Computed values

- wurtzite ZnO (P63mc), S on O's site next to a vacancy of Zn, charge +1, spin 1/2, about C1 symmetry, nucleus: O with 1 S at 1.63 Å and 2 Zn at 2.09 to 2.14 Å, 1.63 Å from the atom with the most spin: DD-PBE0 on HSE06 geometries ¹⁷O A_iso -9.53 MHz, ¹⁷O anisotropic HFCC A_aniso (A∥ = A_iso + 2A_aniso) -16.4 MHz, oxygen-17 quadrupole coupling constant (QCC) -10.5 MHz, Voronoi spin population of the atom 0.087 electrons
- monoclinic HfO2, (Sn_Hf + W_Hf) complex, charge +1, spin 1/2, about C1 symmetry, nucleus: O with 1 W at 1.97 Å and 2 Hf at 2.10 to 2.17 Å, 1.97 Å from the atom with the most spin: r²SCAN on HSE06 geometries (remark: in a test radical the isotropic part was over 25% off the all-electron value) ¹⁷O A_iso -3.12 MHz, ¹⁷O anisotropic HFCC A_aniso (A∥ = A_iso + 2A_aniso) -5.51 MHz
- β-Ga2O3 (C2/m), (Zn_Ga + Li_i) complex, charge +1, spin 1/2, on the Ga site with 4 O at a mean 1.84 Å, about C1 symmetry, nucleus: O with 2 Ga at 1.90 to 2.01 Å and 1 Zn at 1.92 Å, with the most spin: r²SCAN on HSE06 geometries (remark: in a test radical the isotropic part was over 25% off the all-electron value) ¹⁷O A_iso -100 MHz, ¹⁷O anisotropic HFCC A_aniso (A∥ = A_iso + 2A_aniso) -88.7 MHz
- ordered Hf0.5Zr0.5O2 (Pc), (La_Zr + W_Hf) complex, polar orthorhombic phase, Hf and Zr in alternate (001) planes, charge -3, spin 1, about C1 symmetry, nucleus: O with 1 Hf at 2.02 Å, 1 W at 2.10 Å and 1 La at 2.40 Å, 2.1 Å from the atom with the most spin: DD-PBE0 on HSE06 geometries ¹⁷O A_iso -0.67 MHz, ¹⁷O anisotropic HFCC A_aniso (A∥ = A_iso + 2A_aniso) 2.37 MHz, Voronoi spin population of the atom 0.086 electrons
- cubic Y2O3 (Ia-3), (Al_Y + O_i) complex, charge +1, spin 1/2, on the Y site with 6 O at a mean 2.28 Å, about C1 symmetry, nucleus: O with 1 O at 1.44 Å, 1 Al at 1.92 Å and 2 Y at 2.51 to 2.67 Å, part of the defect, 2.52 Å from the atom with the most spin: PBEsol on HSE06 geometries (remark: this charge is never the stable one) ¹⁷O A_iso -14.5 MHz, ¹⁷O anisotropic HFCC A_aniso (A∥ = A_iso + 2A_aniso) -32.3 MHz, oxygen-17 quadrupole coupling constant (QCC) -16.3 MHz, Voronoi spin population of the atom 0.185 electrons
- monoclinic ZrO2 (P21/c), (Si_Zr + H_i) complex, charge 0, spin 1/2, about C1 symmetry, nucleus: O with 1 Si at 1.63 Å and 2 Zr at 2.13 to 2.24 Å, 1.63 Å from the atom with the most spin: DFT-HSE06 (remark: this charge is never the stable one) ¹⁷O A_iso -45.7 MHz, ¹⁷O anisotropic HFCC A_aniso (A∥ = A_iso + 2A_aniso) -8.71 MHz, oxygen-17 quadrupole coupling constant (QCC) -3.12 MHz, nuclear quadrupole coupling asymmetry η 0.60, Voronoi spin population of the atom 0.050 electrons, PAW-sphere s spin population of the atom 0.005 electrons
- HfSiO4 (I41/amd), (P_Si + Ti_Hf) complex, charge 0, spin 1/2, about C2v symmetry, nucleus: O with 1 P at 1.52 Å, 1 Hf at 2.16 Å and 1 Ti at 2.62 Å, 2.62 Å from the atom with the most spin, mean of 2 alike: DD-PBE0 on HSE06 geometries ¹⁷O A_iso -12.2 MHz, ¹⁷O anisotropic HFCC A_aniso (A∥ = A_iso + 2A_aniso) -1.35 MHz, oxygen-17 quadrupole coupling constant (QCC) -5.97 MHz, Voronoi spin population of the atom 0.010 electrons
- alpha-Al2O3 (R-3c), C on O's site next to Y on Al's site, charge +1, spin 1/2, about C1 symmetry, nucleus: O with 3 Al at 1.83 to 2.12 Å and 1 Y at 2.22 Å, 2.57 Å from the atom with the most spin: DD-PBE0 on HSE06 geometries (remark: a lower, rearranged state exists) ¹⁷O A_iso -16.8 MHz, ¹⁷O anisotropic HFCC A_aniso (A∥ = A_iso + 2A_aniso) -6.94 MHz, oxygen-17 quadrupole coupling constant (QCC) 2.80 MHz, Voronoi spin population of the atom 0.043 electrons
- anatase TiO2, (Al_Ti + N_O) complex, charge +1, spin 1/2, about Cs symmetry, nucleus: O with 1 N at 1.33 Å and 2 Ti at 2.02 to 2.16 Å, 1.33 Å from the atom with the most spin: r²SCAN on HSE06 geometries (remark: in a test radical the isotropic part was over 25% off the all-electron value) ¹⁷O A_iso -45.1 MHz, ¹⁷O anisotropic HFCC A_aniso (A∥ = A_iso + 2A_aniso) -51.0 MHz
- cubic In2O3, (Al_In + Ga_In) complex, charge +1, spin 1/2, on the In site with 6 O at a mean 2.18 Å and the In site with 6 O at a mean 2.19 Å, about C1 symmetry, nucleus: O with 4 In at 2.12 to 2.27 Å, 2.71 Å from the atom with the most spin: PBEsol on HSE06 geometries ¹⁷O A_iso -4.16 MHz, ¹⁷O anisotropic HFCC A_aniso (A∥ = A_iso + 2A_aniso) -16.1 MHz, oxygen-17 quadrupole coupling constant (QCC) -1.33 MHz, Voronoi spin population of the atom 0.099 electrons
- MgO (Fm-3m), B on Mg's site next to B on Mg's site, charge +1, spin 1/2, about C2 symmetry, nucleus: O with 6 Mg at 2.01 to 2.13 Å, 4.05 Å from the atom with the most spin, mean of 2 alike: DD-PBE0 on HSE06 geometries (remark: this charge is never the stable one) ¹⁷O A_iso -1.12 MHz, ¹⁷O anisotropic HFCC A_aniso (A∥ = A_iso + 2A_aniso) -0.32 MHz, oxygen-17 quadrupole coupling constant (QCC) -0.27 MHz, Voronoi spin population of the atom 0.002 electrons
- hexagonal La2O3 (P-3m1), (Al_La + F_O) complex, charge 0, spin 1/2, on the O site with 6 La at a mean 2.73 Å, about C1 symmetry, nucleus: O with 4 La at 2.33 to 2.39 Å, 2.39 Å from the atom with the most spin: DFT-HSE06 (remark: the cell is far too small for this state) ¹⁷O A_iso -2.04 MHz, ¹⁷O anisotropic HFCC A_aniso (A∥ = A_iso + 2A_aniso) -3.94 MHz, oxygen-17 quadrupole coupling constant (QCC) 0.88 MHz, nuclear quadrupole coupling asymmetry η 0.59, Voronoi spin population of the atom 0.074 electrons, N_p↑ − N_p↓ in the atom's PAW sphere 0.015 electrons
- tetragonal TiSrO3, Os_Ti, charge 0, spin 1, about C1 symmetry, nucleus: O with 1 Os at 1.93 Å, 1 Ti at 2.04 Å and 2 Sr at 2.68 Å, 1.93 Å from the atom with the most spin: r²SCAN on HSE06 geometries (remark: some of the distortion may be the host's own; in a test radical the isotropic part was over 25% off the all-electron value) ¹⁷O A_iso -10.6 MHz, ¹⁷O anisotropic HFCC A_aniso (A∥ = A_iso + 2A_aniso) 6.51 MHz
- cassiterite (SnO2), (Ga_Sn + N_O) complex, charge -1, spin 1/2, about C2v symmetry, nucleus: O with 2 Sn at 2.03 to 2.04 Å and 1 Ga at 2.04 Å, 2.85 Å from the atom with the most spin, mean of 4 alike: PBEsol on HSE06 geometries ¹⁷O A_iso -1.08 MHz, ¹⁷O anisotropic HFCC A_aniso (A∥ = A_iso + 2A_aniso) -3.08 MHz, oxygen-17 quadrupole coupling constant (QCC) 6.16 MHz, Voronoi spin population of the atom 0.017 electrons